DFT results

1. C diffusion along the Σ7 (111) twist grain boundary in fcc Cu: DFT-r2SCAN (remark: this method missed its lab check) Q along [3-2-1] (formation + migration) 0.78 eV, Q along [14-5] (formation + migration) 0.78 eV, minimum activation energy over directions, referenced to bulk diffusion -0.38 eV, difference between grain-boundary and bulk activation energies plus segregation energy (lowest-barrier direction) -0.96 eV
2. O diffusion along the coincidence interface of Rh(111) with β-Si3N4(0001), matched at 25:3 surface cells, rotated by 30°, Si3N4 strained by 2% and 2%: DFT-r2SCAN (remark: this method missed its lab check; an idealized interface; metastable, as the host can rebuild around the defect) Q along [-101] (formation + migration) 2.12 eV, Q along [1-21] (formation + migration) 2.12 eV, minimum activation energy over directions, referenced to bulk diffusion 0.59 eV, difference between grain-boundary and bulk activation energies plus segregation energy (lowest-barrier direction) -2.17 eV
3. lattice diffusion of Ag in Ru: DFT-r2SCAN (remark: this method missed its lab check) overall diffusion activation energy (migration plus any defect formation) 4.79 eV
4. Nb self-diffusion in bulk bcc Nb: DFT-r2SCAN (remark: this method missed its lab check) overall diffusion activation energy (migration plus any defect formation) 3.22 eV
5. N diffusion along the coincidence interface of Ir(111) with N-terminated wurtzite AlN(000-1), matched at 4:3 surface cells, rotated by 30°, AlN strained by 1% and 1%: RPBE (remark: the same calculation in r2SCAN missed its lab check; an idealized interface) Q along [-101] (formation + migration) 0.84 eV, Q along [1-21] (formation + migration) 0.84 eV, minimum activation energy over directions, referenced to bulk diffusion -1.17 eV, difference between grain-boundary and bulk activation energies plus segregation energy (lowest-barrier direction) -2.79 eV
6. Nb diffusion along the coincidence interface of Ru(0001) with Ti-terminated TiN(111), matched at 16:13 surface cells, rotated by 13.9°, TiN strained by 0.3% and 0.3%: RPBE (remark: the same calculation in r2SCAN missed its lab check; an idealized interface) Q along [2-1-10] (formation + migration) 3.93 eV, Q along [01-10] (formation + migration) 3.93 eV, minimum activation energy over directions, referenced to bulk diffusion -0.79 eV, difference between grain-boundary and bulk activation energies plus segregation energy (lowest-barrier direction) -0.95 eV
7. Mg diffusion along the Σ7 (321)[-111] symmetric tilt grain boundary in fcc Al: DFT-PBEsol (remark: the same calculation in r2SCAN missed its lab check) Q along [-111] (formation + migration) 1.17 eV, Q along [1-45] (formation + migration) 1.17 eV
8. tungsten grain-boundary diffusion along the CSL Σ5 (210)[001] symmetric tilt boundary in face-centred cubic iridium: RPBE (remark: the same calculation in r2SCAN missed its lab check) Q along [001] (formation + migration) 2.79 eV, Q along [1-20] (formation + migration) 3.00 eV, minimum activation energy over directions, referenced to bulk diffusion -1.79 eV, difference between grain-boundary and bulk activation energies plus segregation energy (lowest-barrier direction) -1.89 eV
9. B diffusion along the Σ19 (116)[1-10] symmetric tilt grain boundary in bcc W: RPBE (remark: the same calculation in r2SCAN missed its lab check; may depend on the cell's width) Q along [33-1] (formation + migration) 3.46 eV, minimum activation energy over directions, referenced to bulk diffusion -0.17 eV, difference between grain-boundary and bulk activation energies plus segregation energy (lowest-barrier direction) -3.91 eV
10. C diffusion along the Σ13 (510)[001] symmetric tilt grain boundary in bcc Mo: RPBE (remark: the same calculation in r2SCAN missed its lab check) Q along [001] (formation + migration) 1.41 eV, Q along [1-50] (formation + migration) 2.82 eV, minimum activation energy over directions, referenced to bulk diffusion 0.17 eV, difference between grain-boundary and bulk activation energies plus segregation energy (lowest-barrier direction) -2.19 eV
11. hafnium grain-boundary diffusion along the CSL Σ5 (310)[001] symmetric tilt boundary in face-centred cubic rhodium: DFT-PBEsol (remark: the same calculation in r2SCAN missed its lab check) Q along [001] (formation + migration) 2.48 eV
12. Zr diffusion along the coincidence interface of Cu(111) with Ru(0001), matched at 13:12 surface cells, rotated by 16.1°, Ru strained by -2.7% and -2.7%: RPBE (remark: the same calculation in r2SCAN missed its lab check; an idealized interface) Q along [-101] (formation + migration) 1.37 eV, Q along [1-21] (formation + migration) 1.37 eV, minimum activation energy over directions, referenced to bulk diffusion -0.01 eV, difference between grain-boundary and bulk activation energies plus segregation energy (lowest-barrier direction) -1.07 eV
13. Ge interfacial diffusion along the coincidence boundary between Cu(111) and 3C-SiC(111) terminated by Si, near-coincidence 13:9 cell, rotated through 13.9°, SiC layer under -1.4% and -1.4% in-plane strain: DFT-PBEsol (remark: the same calculation in r2SCAN missed its lab check; an idealized interface) Q along [-101] (formation + migration) 1.94 eV, Q along [1-21] (formation + migration) 1.94 eV, minimum activation energy over directions, referenced to bulk diffusion 0.06 eV, difference between grain-boundary and bulk activation energies plus segregation energy (lowest-barrier direction) -0.27 eV